First-principles data

| crystal | symmetry | case | method | remark | result |
|---|---|---|---|---|---|
| Co1 Mn1 Pr1 | Ima2, #46 | ε$_{biax}$ = -2.4% in the (001) plane | PBE | - | largest Mn–ligand distance in the first coordination shell 2.561 Å; (001) out-of-plane strain 2.974 % |
| Co1 Fe1 Mn1 Ni5 | Pmm2, #25 | - | PBEsol | - | largest Mn–ligand distance in the first coordination shell 2.500 Å |
| Co8 Fe2 Mn1 Ni1 | Cmm2, #35 | ε$_{biax}$ = -2.4% in the (001) plane | PBE | - | largest Mn–ligand distance in the first coordination shell 2.578 Å; (001) out-of-plane strain 2.835 % |
| Li1 Mn1 O4 Rh1 | Imma, #74 | - | PBEsol | - | largest Mn–ligand distance in the first coordination shell 1.922 Å |
| Fe2 Mn1 | C2/m, #12 | -2.4% uniaxial strain parallel to [001] | PBEsol | - | largest Mn–ligand distance in the first coordination shell 2.468 Å; avg. transverse strain ε$_T$ 0.490 % |
| MnCu2 | Pnma | +3% uniaxial strain along [100] | PBE | - | largest Mn–ligand distance in the first coordination shell 2.702 Å; avg. transverse strain ε$_T$ -1.033 % |
| Mn4GaAlB4 | Cmmm | -1% biaxial strain in the (010) plane | PBEsol | - | largest Mn–ligand distance in the first coordination shell 2.166 Å; (010) out-of-plane strain 1.141 % |
| Mn1 Mo1 | Cmmm, #65 | +1% uniaxial strain parallel to [100] | PBEsol | - | largest Mn–ligand distance in the first coordination shell 3.101 Å; avg. transverse strain ε$_T$ -0.372 % |
| Cd2 Mn1 Te4 Zn1 | Cm, #8 | +2% uniaxial strain parallel to [100] | PBEsol | - | largest Mn–ligand distance in the first coordination shell 2.723 Å; avg. transverse strain ε$_T$ -0.598 % |
| Co1 Mn1 Sc1 | Amm2, #38 | ε$_{biax}$ = +2% in the (100) plane | PBE | doubtful | largest Mn–ligand distance in the first coordination shell 2.548 Å; (100) out-of-plane strain -1.473 % |
| Mn1 Ni2 Pt1 | Pmm2, #25 | ε$_{biax}$ = +2% in the (001) plane | PBEsol | - | largest Mn–ligand distance in the first coordination shell 2.754 Å; (001) out-of-plane strain -1.782 % |
| Li1 Mn3 Na1 O6 | C2, #5 | +3% uniaxial strain parallel to [100] | PBEsol | - | largest Mn–ligand distance in the first coordination shell 2.249 Å; avg. transverse strain ε$_T$ -0.519 % |
| brannerite-type manganese metavanadate | C2/m, #12 | ε$_{biax}$ = -3% in the (010) plane | PBEsol | - | largest Mn–ligand distance in the first coordination shell 2.179 Å; (010) out-of-plane strain 1.967 % |
| Co2 Fe1 Mn1 Ni4 | C2/m, #12 | -2.4% uniaxial strain parallel to [001] | PBEsol | - | largest Mn–ligand distance in the first coordination shell 2.471 Å; avg. transverse strain ε$_T$ 0.674 % |
| Fe1 Mn1 Ni1 Pd1 | Pmmm, #47 | -2% uniaxial strain parallel to [010] | PBE | - | largest Mn–ligand distance in the first coordination shell 2.669 Å; avg. transverse strain ε$_T$ 0.744 % |
| Fe1 Mn1 Pd1 Pt1 | Cmmm, #65 | ε$_{biax}$ = -2% in the (001) plane | PBEsol | - | largest Mn–ligand distance in the first coordination shell 2.765 Å; (001) out-of-plane strain 1.467 % |
| MnCu7Sb4 | Amm2 | -1% uniaxial strain along [001] | PBE | - | largest Mn–ligand distance in the first coordination shell 2.877 Å; avg. transverse strain ε$_T$ 0.401 % |
| Fe3 Mn1 | Pmm2, #25 | ε$_{biax}$ = +0.8% in the (010) plane | PBEsol | - | largest Mn–ligand distance in the first coordination shell 2.476 Å; (010) out-of-plane strain -0.389 % |
| Cu3Mn | Pmmm | -3% biaxial strain in the (001) plane | PBEsol | - | largest Mn–ligand distance in the first coordination shell 2.629 Å; (001) out-of-plane strain 2.802 % |
| Mn2P2O7 | P21/c | +0.8% biaxial strain in the (001) plane | LDA | not the ground state | largest Mn–ligand distance in the first coordination shell 2.243 Å; (001) out-of-plane strain -0.942 % |
| B2 Co1 Mn1 | Pmn2$_1$, #31 | - | PBE | - | largest Mn–ligand distance in the first coordination shell 2.198 Å |
| Fe5 Mn1 | P2/m, #10 | ε$_{biax}$ = -0.5% in the (010) plane | PBEsol | - | largest Mn–ligand distance in the first coordination shell 2.413 Å; (010) out-of-plane strain 0.351 % |
| Mn2IrCu | Pmmm | -1.2% uniaxial strain along [100] | PBE | - | largest Mn–ligand distance in the first coordination shell 2.692 Å; avg. transverse strain ε$_T$ 0.259 % |
| MnCoOS | Cm | -2% uniaxial strain along [010] | PBE | - | largest Mn–ligand distance in the first coordination shell 2.081 Å; avg. transverse strain ε$_T$ 0.514 % |